| compound | symmetry | system | theory | remark | result | experiment |
|---|---|---|---|---|---|---|
| orthorhombic CsAuTe | Pmma | - | r²SCAN+rVV10 | - | rms displacement at 298 K (Te, a) 0.153 Å; rms displacement at 298 K (Te, b) 0.178 Å; rms displacement at 298 K (Te, c) 0.147 Å | - |
| orthorhombic Ag₂ZnSnTe₂S₂ | Fmm2 | - | r²SCAN+rVV10 | - | formation energy -0.30 eV per atom | - |
| monoclinic CuAuSe₄ | P2₁/m | conduction electrons | HSE06 + spin-orbit coupling | - | Seebeck coefficient at 600 K (doping 1e+18 per cm³) -438 μV/K; Seebeck coefficient at 600 K (doping 1e+19 per cm³) -280 μV/K; Seebeck coefficient at 600 K (doping 1e+20 per cm³) -116 μV/K; Seebeck coefficient at 600 K (doping 1e+21 per cm³) -54 μV/K | - |
| monoclinic Sn₃SeS₃ | P2₁/m | - | r²SCAN + spin-orbit coupling | The undoped crystal's own electrons and holes change the coefficient by 10 μV/K or more up to 10¹⁹ per cm³ at 300 K, up to 10²⁰ at 600 K and up to 10²⁰ at 900 K, and the second set's often at heavier doping and lower temperature too. Those values, of which some even have their sign reversed, hang on the overlap, and on giving electrons and holes the same relaxation time. r2SCAN can close a real gap. HSE06 gives these bands a gap of 0.20 eV | undoped conductivity over relaxation time (300 K) 1.8 ×10¹⁸ per Ω m s; undoped conductivity over relaxation time (600 K) 4.2 ×10¹⁸ per Ω m s; undoped conductivity over relaxation time (900 K) 7.2 ×10¹⁸ per Ω m s | - |
| ZnPtO3 | R-3 | at 300 K | r²SCAN | - | cubic forces at classical thermal displacements percent of harmonic 13; four phonon percent of heat carrying phonons scattering 10; tunnelling percent of conductivity 2 | - |
| gamma-Fe₂WO₆ | - | - | r²SCAN+U | - | computed band gap 2.04 eV | - |
| Cd3ZnSe4 | P-43m | holes | r²SCAN + spin-orbit coupling | - | highest power factor over relaxation time (with a coefficient of at least 100 microvolt per K, 600 K) 27 ×10¹⁰ W/(m K² s) | - |
| orthorhombic Ag₂SiTe₃ | Cmc2₁ | - | r²SCAN+rVV10 | - | energy above hull 22 meV/atom; cohesive energy 3.17 eV/atom; density 5.80 g/cm³; formation energy with spin-orbit coupling -0.054 eV/atom | - |
| H-lanthanum orthoborate | P2₁/m | conduction electrons | HSE06 + spin-orbit coupling | - | Seebeck coefficient at 900 K (doping 1e+18 per cm³) -743 μV/K; Seebeck coefficient at 900 K (doping 1e+19 per cm³) -545 μV/K; Seebeck coefficient at 900 K (doping 1e+20 per cm³) -347 μV/K; Seebeck coefficient at 900 K (doping 1e+21 per cm³) -154 μV/K | - |
| monoclinic diarsenic tritelluride | - | - | r²SCAN + spin-orbit coupling | The undoped crystal's own electrons and holes change the coefficient by 10 μV/K or more up to 10¹⁹ per cm³ at 600 K and up to 10²⁰ at 900 K, and the second set's often at heavier doping and lower temperature too. Those values, of which some even have their sign reversed, hang on the gap, and on giving electrons and holes the same relaxation time. r2SCAN usually makes a gap too narrow. HSE06 gives these bands a gap of 0.58 eV | undoped Seebeck coefficient (300 K) -103 μV/K; undoped Seebeck coefficient (600 K) -122 μV/K; undoped Seebeck coefficient (900 K) -126 μV/K | - |
| Sr3Fe3SbSi2O14 | P321 | - | r²SCAN+U | - | mean on site force constant (Sr) 100 N/m; mean on site force constant (Fe) 338 N/m; mean on site force constant (Sb) 599 N/m; mean on site force constant (Si) 719 N/m; mean on site force constant (O) 256 N/m | - |
| tetragonal AgCu₂PSe₄ | I4̄2m | - | r²SCAN | - | static dielectric constant 13.3 | - |
| tetragonal Sr₃Lu₂O₆ | I4/mmm | p-type conduction | HSE06 + spin-orbit coupling | - | Seebeck coefficient at 600 K (doping 1e+18 per cm³) 722 μV/K; Seebeck coefficient at 600 K (doping 1e+19 per cm³) 524 μV/K; Seebeck coefficient at 600 K (doping 1e+20 per cm³) 331 μV/K; Seebeck coefficient at 600 K (doping 1e+21 per cm³) 169 μV/K | - |
| rhombohedral RbScS₂ | R3̄m | - | r²SCAN | - | isochoric specific heat at 298 K 0.476 J/(g K) | - |
| rhombohedral Na₃MoO₃F₃ | R3 | - | r²SCAN | - | static dielectric constant 6.0 | - |
| cubic In₇AlP₈ | F4̄3m | at T = 600 K | r²SCAN+rVV10 | - | frequency below which heat is carried (50%) 42 cm-1; frequency below which heat is carried (90%) 78 cm-1 | - |
| triclinic Li₂CoW₂O₈ | P1̄ | at T = 600 K | r²SCAN+U | - | lattice thermal conductivity within one 100 nm grain (a) 2.5 W/(m K); lattice thermal conductivity within one 100 nm grain (b) 2.2 W/(m K); lattice thermal conductivity within one 100 nm grain (c) 2.1 W/(m K) | - |
| tetragonal Ba₄BiSbO | I4mm | - | r²SCAN+rVV10 | - | mean on site force constant (Ba) 58 N/m; mean on site force constant (Bi) 49 N/m; mean on site force constant (Sb) 59 N/m; mean on site force constant (O) 65 N/m | - |
| orthorhombic Y₃IrO₇ | Cmcm | - | r²SCAN | - | volume 12.9 Å³ per atom | - |
| orthorhombic BaSc₂S₄ | Pnma | - | r²SCAN + spin-orbit coupling | - | undoped carriers of each sign (900 K) 3.3e+15 per cm³ | - |
| rhombohedral barium carbonate | R3m | p-type conduction | r²SCAN + spin-orbit coupling | - | highest power factor over relaxation time (300 K) 9.3 ×10¹⁰ W/(m K² s); highest power factor over relaxation time (600 K) 25 ×10¹⁰ W/(m K² s); highest power factor over relaxation time (900 K) 34 ×10¹⁰ W/(m K² s) | - |
| stannite Cu₂HgSiTe₄ | - | - | r²SCAN + spin-orbit coupling | The undoped crystal's own electrons and holes change the coefficient by 10 μV/K or more up to 10¹⁸ per cm³ at 300 K, up to 10¹⁹ at 600 K and up to 10²⁰ at 900 K, and the second set's often at heavier doping and lower temperature too. Those values, of which some even have their sign reversed, hang on the gap, and on giving electrons and holes the same relaxation time. r2SCAN usually makes a gap too narrow. HSE06 gives these bands a gap of 0.65 eV | undoped conductivity over relaxation time (a, 300 K) 0.081 ×10¹⁸ per Ω m s; undoped conductivity over relaxation time (a, 600 K) 1.0 ×10¹⁸ per Ω m s; undoped conductivity over relaxation time (a, 900 K) 3.1 ×10¹⁸ per Ω m s; undoped conductivity over relaxation time (c, 300 K) 0.056 ×10¹⁸ per Ω m s; undoped conductivity over relaxation time (c, 600 K) 0.67 ×10¹⁸ per Ω m s; undoped conductivity over relaxation time (c, 900 K) 2.0 ×10¹⁸ per Ω m s | - |
| rhombohedral Zr₂FeNiSb₂ | R3m | at T = 600 K | r²SCAN | - | lattice thermal conductivity 7.8 W/(m K); isotopically pure lattice thermal conductivity 7.9 W/(m K); lattice thermal conductivity in 100 nm grains 6.0 W/(m K); lattice thermal diffusivity 3.6 mm²/s; isochoric heat capacity 2.16 MJ/(m³ K); heat capacity weighted anharmonic linewidth percent of frequency 1.1 | - |
| tetragonal MgHg₃Te₄ | I4̄2m | conduction electrons | r²SCAN + spin-orbit coupling | The undoped crystal's own electrons and holes change the coefficient by 10 μV/K or more up to 10¹⁸ per cm³ at 600 K and up to 10¹⁸ at 900 K, and the second set's often at heavier doping and lower temperature too. Those values hang on the gap, and on giving electrons and holes the same relaxation time. r2SCAN usually makes a gap too narrow. HSE06 gives these bands a gap of 0.54 eV | Seebeck coefficient at 900 K (doping 1e+18 per cm³) -117 μV/K; Seebeck coefficient at 900 K (doping 1e+19 per cm³) -118 μV/K | - |
| Bi6MoO12 | R-3 | holes | HSE06 + spin-orbit coupling | - | highest power factor over relaxation time (with a coefficient of at least 100 microvolt per K, 300 K) 9.5 ×10¹⁰ W/(m K² s) | - |
| monoclinic gadolinium disulfide | P2₁/c | - | r²SCAN | - | formation energy -1.98 eV per atom | - |
| triclinic Tl₂SiSe₃ | P1̄ | - | r²SCAN + spin-orbit coupling | - | undoped Seebeck coefficient with scattering by density of states (900 K) -36 μV/K | - |
| monoclinic Zn₃Te₂Se | Cc | - | r²SCAN and r²SCAN+rVV10 | - | refractive indices for light polarised (at θ = 47° from z and φ = 0° from x) 2.722; refractive indices for light polarised (along b) 2.725; refractive indices for light polarised (at θ = 43° from z and φ = 180° from x) 2.730 | - |
| t-tellurium | - | - | r²SCAN+rVV10 and r²SCAN | signs depend on the cell's orientation | piezoelectric strain coefficient (d11) -61.5 pC/N; piezoelectric strain coefficient (d14) 38.3 pC/N | piezoelectric coefficient d14 50 pC/N (single crystal) |
| monoclinic La₃Y₁₃O₂₄ | C2 | conduction electrons | HSE06 + spin-orbit coupling | - | Seebeck coefficient at 600 K (doping 1e+18 per cm³) -512 μV/K; Seebeck coefficient at 600 K (doping 1e+19 per cm³) -315 μV/K; Seebeck coefficient at 600 K (doping 1e+20 per cm³) -138 μV/K; Seebeck coefficient at 600 K (doping 1e+21 per cm³) -10 μV/K | - |
| SrMg2S3 | P-3m1 | - | r²SCAN | - | rms displacement at 298 K (Sr, c) 0.092 Å; rms displacement at 298 K (Sr, perpendicular to c) 0.084 Å; rms displacement at 298 K (Mg, c) 0.100 Å; rms displacement at 298 K (Mg, perpendicular to c) 0.106 Å; rms displacement at 298 K (S, c) 0.085 Å; rms displacement at 298 K (S, perpendicular to c) 0.088 Å | - |
| perovskite SrBiO₃ | - | - | r²SCAN + spin-orbit coupling | The undoped crystal's own electrons and holes change the coefficient by 10 μV/K or more up to 10¹⁸ per cm³ at 600 K and up to 10¹⁹ at 900 K, and the second set's often at heavier doping and lower temperature too. Those values, of which some even have their sign reversed, hang on the gap, and on giving electrons and holes the same relaxation time. r2SCAN usually makes a gap too narrow. HSE06 gives these bands a gap of 1.06 eV | undoped Seebeck coefficient with scattering by density of states (600 K) -499 μV/K; undoped Seebeck coefficient with scattering by density of states (900 K) -332 μV/K | - |